{"compound": "gaseous SiCl(NCO)", "system": "name: chloro(isocyanato)silicon", "method": "binary-encounter-Bethe (BEB) theory on G0W0 levels//ωB97X-D3(BJ)", "remark": "not checked against measurements", "kiz (Maxwellian, Te = 2 eV) [m³/s]": 2.4e-16, "kiz (Maxwellian, Te = 3 eV) [m³/s]": 2.1e-15, "kiz (Maxwellian, Te = 5 eV) [m³/s]": 1.4e-14, "kiz (Maxwellian, Te = 10 eV) [m³/s]": 7.4e-14}
{"compound": "CuCl₂(001)", "system": "reaction Cu(OH)* + Cl* + H2O(g) → Cu(OH)2* + HCl(g) at a top Cu atom (originally bonded to 4 Cl), surface unit cell of 1.67 nm²", "method": "rev-vdW-DF2//r2SCAN+rVV10", "remark": "not checked against measurements; a lower magnetic state may exist; its electronic state is in doubt", "ligand uptake energy (negative = exothermic) [eV]": 0.51}
{"compound": "GaAs", "system": "vacancy-Sn pair (V_Ga–Sn_Ga), charge -1, spin 1/2, about C1 symmetry, nucleus: As with 4 Ga at 2.45 to 2.48 Å, 4.07 Å from the atom with the most spin, the higher in isotropic coupling's size of 2 such", "method": "DD-PBE0 on HSE06 geometries", "remark": "probably depends on the cell's size; sensitive to the k-mesh; the isotropic part lacks core polarization", "⁷⁵As isotropic hyperfine coupling constant a_iso [MHz]": 16.2, "⁷⁵As anisotropic hyperfine constant b (A∥ = a + 2b) [MHz]": 18.4}
{"compound": "hydroxylated α-cristobalite SiO₂(101) (single silanols, 4.9 OH/nm²)", "system": "band of the O-H stretch of weakly hydrogen-bonded OH bonded to Si (3 modes per cell) at the reacting site after the step O-SiMe3* + SiCl4 → O-SiCl3* + SiMe3Cl (earlier: SiMe3(NMe2) binds at O-H and loses NMe2 as HNMe2), 1.6 nm² supercell", "method": "HSE06-D3(BJ)", "remark": "such values missed their lab check in r2SCAN+rVV10; the product may have lower forms", "intensity-weighted band centre (harmonic) [1/cm]": 3835}
{"compound": "amorphous gallium-zinc oxide (1:1 Ga:Zn)", "system": "O atom (bonded to 1 Ga and 3 Zn; to 1 Ga and 2 Zn without the defect; 3.83 Å from the defect) at an O vacancy holding one H (charge +1; as H on metal; the missing O was bonded to 2 Ga and 1 Zn; nearest metals Ga at 1.8 Å, Ga at 2.7 Å, Zn at 3.0 Å, Zn at 3.5 Å and Ga at 3.6 Å)", "method": "HSE06 on r2SCAN geometries", "remark": "such values missed their lab check; a learned potential made the glass", "¹⁷O C_Q [MHz]": 3.39}
{"compound": "amorphous indium-gallium oxide (1:2 In:Ga)", "system": "O atom (bonded to 2 In and 2 Ga; 3.90 Å from the defect) at interstitial H (charge +1; as a hydroxyl; nearest metals Ga at 2.6 Å, Ga at 2.6 Å, Ga at 2.7 Å, Ga at 3.1 Å and In at 3.3 Å)", "method": "DFT (r2SCAN)", "remark": "such values missed their lab check; a learned potential made the glass; includes a lasting rearrangement of the glass", "¹⁷O C_Q [MHz]": 1.86, "η (EFG)": 0.10}
{"compound": "amorphous indium-gallium oxide (1:5 In:Ga)", "system": "Ga atom (bonded to 4 O; 3.90 Å from the defect) at interstitial H (charge -1; as a hydroxyl; nearest metals Ga at 2.6 Å, Ga at 2.6 Å, Ga at 2.7 Å, Ga at 2.8 Å and Ga at 3.0 Å)", "method": "DFT (r2SCAN)", "remark": "not checked against measurements; a learned potential made the glass; metals trap two of the electrons, and in HSE06 such forms are almost never as stable as charge +1; includes a lasting rearrangement of the glass; without the cell's charged background, about 0.2 eV higher per unit of positive charge; with the core hole its sign may differ", "initial-state Ga 1s binding energy relative to the average for gallium in the defect-free film [eV]": 0.17, "Ga 1s binding energy shift without final-state effects, relative to the same atom in the absence of the defect [eV]": 0.03}
{"compound": "bare RuO₂(110) surface", "system": "ordered monolayer of the amine C18H39N (R-NH2 → RNH2*, R = octadecyl), molecules packed at 3.4 per nm², 2 to a cell", "method": "optB88-vdW on rev-vdW-DF2 geometries", "remark": "not checked against measurements; r2SCAN+rVV10's magnetism here may be an artefact; noisy by about 0.05 eV", "WF of the uncoated surface [eV]": 5.75}
{"compound": "4H-SiC", "space_group": "P63mc", "system": "Tc on Si's site, 4H polytype, charge +1, spin 1, on the quasi-cubic site of Si, about C3v symmetry, nucleus: Tc with 4 C at 1.97 to 1.99 Å, part of the defect and with the most spin", "method": "r2SCAN on HSE06 geometries", "spin density integrated over the atom's Voronoi cell [electrons]": 1.496}
{"compound": "monoclinic ZrO₂", "system": "N substitutional on O, O site with CN = 3, net defect charge -1 e", "method": "hybrid DFT (HSE06)", "k_stretch(N–Zr) for the nearest Zr [eV/Å²]": 11.4, "N–Zr stretching force constant for the 2nd nearest Zr atom [eV/Å²]": 9.1}
{"compound": "amorphous indium-zinc oxide (1:2 In:Zn)", "system": "O atom (neighbours Zn at 2.00 Å (which has 4 O), Zn at 2.03 Å (5 O), In at 2.13 Å (5 O), In at 2.19 Å (5 O)), pristine, quenched model 3", "method": "DFT (r2SCAN)", "remark": "not checked against measurements; a learned potential made the glass", "initial-state O 1s binding energy relative to the average for oxygen in the defect-free film [eV]": 0.15}
{"compound": "amorphous 2:3:1 indium-gallium-zinc oxide", "system": "O atom (bonded to 1 In and 2 Ga at 1.90 to 2.16 Å), pristine, quenched model 6", "method": "LAK on r2SCAN geometries", "remark": "such values missed their lab check; a learned potential made the glass", "¹⁷O C_Q [MHz]": 3.59}
{"compound": "Ta at the Σ9 (221)[1-10] symmetric tilt grain boundary in fcc Ir", "system": "occupying Ir lattice sites, 2.25 solutes per nm²", "method": "PBEsol + Landauer transport", "remark": "the same calculation in r2SCAN missed its lab check on pure metals' clean boundaries; may not be converged", "ΔRA relative to the clean boundary [fΩ m²]": 0.135, "specific resistance (resistance × area) [fΩ m²]": 0.745, "mean electron reflection probability [%]": 59.6, "Landauer conductance per unit area [×10¹⁵ S/m²]": 0.7997}
{"compound": "cadmoselite (CdSe)", "system": "Nb substitutional on Cd", "method": "hybrid DFT (HSE06)", "remark": "spin-orbit coupling matters here, and is left out; less sure for a partly filled d or f shell", "(2+/+) thermodynamic transition level above the valence band edge [eV]": 0.60, "(2+/+) thermodynamic transition level below the conduction band edge [eV]": 0.99}
{"compound": "monolayer WSe2", "system": "etch step ClF3(g) → ClF2 (near the surface, with no covalent bond to it) + F (on 1 Se), where the ClF2 is held as an anion (ClF3 breaking its Cl-F bond), 1.51 nm² supercell", "method": "HSE06-D3(BJ)//r2SCAN+rVV10", "remark": "not checked against measurements", "ΔE_ads prior to reaction (< 0 when bound) [eV]": -0.36, "ΔE (separated reactants → product) [eV]": -0.59}
{"compound": "gaseous Ir(CH3NC(CH3)NCH2)(CO)2", "method": "ωB97M-V//ωB97X-D3(BJ)", "lowest-energy spin multiplicity": 2}
{"compound": "Ta₂N", "space_group": "P-31m, #162", "system": "scandium impurity atoms dissolved, Δμi ≤ 0 and vacancy E_f ≥ 0 as the only bounds on the rich limits, no limits from other compounds", "method": "PBEsol on r2SCAN geometries", "remark": "the same calculation in r2SCAN missed its lab check", "Q (V_Ta mechanism, equilibrium, Ta-rich, from the most stable site) [eV]": 6.53, "activation energy for Ta-vacancy-mediated diffusion at equilibrium under N-rich conditions, referenced to the most stable site [eV]": 4.95}
{"compound": "HfO₂(001) (monoclinic, hydroxylated, bridging OH at 7.6 nm⁻²)", "system": "F atom (bonded to Xe, and to Hf of the surface) of intact adsorbed XeF2, areal coverage of 0.95 per square nanometer", "method": "HSE06 ΔSCF on r2SCAN+rVV10 geometries", "remark": "not checked against measurements; at best metastable, as a reacted form is lower; less sure, as electrons probably drifted into a level that the hole pulls down", "F 1s BE shift (reference: F attached to Xe in XeF₂ vapor) [eV]": -0.59}
{"compound": "the reaction Rh(cyclo[CCHCHCHCH])* → Rh* + cyclo[CCHCHCHCH]* on Rh(100)", "method": "harmonic transition-state theory on optB88-vdW//rev-vdW-DF2", "remark": "the same calculation in rev-vdW-DF2 missed its lab check on barriers; an adsorbate's ring lies on the surface, and has nearly left its metal; the saddle has no imaginary mode on a rigid slab", "log10 k_fwd (s⁻¹) at 200 °C": 7.4, "log10 k_fwd (s⁻¹) at 300 °C": 8.3, "log10 k_fwd (s⁻¹) at 400 °C": 9.0}
{"compound": "aqueous-phase scission of the hafnium–oxygen bond in Hf(OH)₃-OHf(OH)₃ (a molecular model for HfO₂) by H₃PO₄", "system": "4 additional explicit waters, etchant concentration 1 mol/L, via initial coordination of the entering group to the metal", "method": "r2SCAN-D4/SMD//B3LYP-D4", "remark": "this method missed its lab check; in ωB97M-V/SMD it lies below a neighboring minimum, so is no barrier from that side; includes the metal's uptake of water; the metal may hold too few waters; forms with a further bridge, which can be much lower, were left out", "Gibbs free energy of the second transition state (H transfer) relative to the separated reactants at 25 °C [kJ mol⁻¹]": -130.7}
{"compound": "RuAl(110) slab with Al/Ru termination carrying adsorbed Al(N(CH₃)₂)Cl₂", "method": "r2SCAN+rVV10//rev-vdW-DF2", "remark": "the same calculation in rev-vdW-DF2 missed its lab check; the slab's lower magnetic state isn't used", "adsorption energy E_ads (negative = bound) [eV]": -3.00, "formation energy referenced to solid Al and gas-phase CH₄, NH₃, HCl and H₂ [eV]": -3.37}
{"compound": "low-density a-InGaZnO₄ model with ρ = 5.24 g·cm⁻³", "system": "In atom (bonded to 5 O; 3.96 Å from the defect) at an O vacancy holding two H (charge 0; as two H on metals; the missing O was bonded to 1 In, 1 Ga and 1 Zn; nearest metals Ga at 1.7 Å, Zn at 2.0 Å, In at 2.6 Å, Zn at 3.0 Å and In at 3.6 Å)", "method": "DFT (r2SCAN)", "remark": "not checked against measurements; a learned potential made the glass; includes a lasting rearrangement of the glass; with the core hole its sign may differ", "initial-state In 1s binding energy relative to the average for indium in the defect-free film [eV]": -0.32, "In 1s binding energy shift without final-state effects, relative to the same atom in the absence of the defect [eV]": 0.01}
{"compound": "GaP", "system": "Au interstitial", "method": "r2SCAN with HSE06 band edges", "remark": "a lower state may be missing; a charge may not be stable; such peaks were too low in GaN", "emission peak energy for radiative hole capture in charge state 0 [eV]": 0.68}
{"compound": "NH₂(ads) → NH(ads) + H(ads) on Si-terminated Mo₅Si₃(110)", "method": "RPBE//rev-vdW-DF2", "remark": "not checked against measurements", "ΔE of reaction with adsorbates at infinite separation [eV]": -0.06}